{"compound": "YCr4Cu3O12", "space_group": "Im-3, No. 204", "system": "neutral Cr vacancy, 40-atom cell", "method": "HSE06", "remark": "doubtful", "net μ_spin per cell [μ_B]": 6, "maximum site-projected spin moment [μ_B]": 2.722}
{"compound": "TiNb2Mo3", "space_group": "Amm2, No. 38", "method": "PBEsol", "remark": "without LO-TO splitting", "maximum zone-center phonon frequency (no LO-TO splitting) [cm^-1]": 285}
{"compound": "ScTiNi", "space_group": "Pnma, No. 62", "method": "r²SCAN+rVV10", "cell volume per atom [Å³ per atom]": 16.6}
{"compound": "Fr2MnCl4", "space_group": "I4/mmm", "system": "O substituting for Cl (next to 2 Mn), 1 in 16", "method": "PBEsol", "net μ_spin per cell [μ_B]": 1, "maximum site-projected spin moment [μ_B]": 4.356}